Calculated properties

optB88-vdW//rev-vdW-DF2 predicts that the reaction Ni(tmeda)Cl2* → Ni(tmeda)Cl* + Cl* on Ni/Si-terminated NiSi(111) precovered with 3.9 I per nm² (1.54 nm² cell, tmeda: tetramethylethylenediamine) (remark: the same calculation in rev-vdW-DF2 missed its lab check on clean surfaces' barriers; it binds differently on the clean surface) has an energy of the transition state less that on the clean surface, both relative to the gas of 0.79 eV. PBEsol ΔSCF on r2SCAN geometries gives a Bi dopant on a B site (Bi_B) in cubic boron arsenide (space group F-43m) (charge +2, atom: B with 4 As at 2.05 to 2.08 Å, 3.5 Å from the defect) (remark: such values missed their lab check, which had only other elements; one k-point can split like atoms by about 0.3 eV) a core-level B 1s binding-energy shift (relative to the perfect crystal) of 0.84 eV.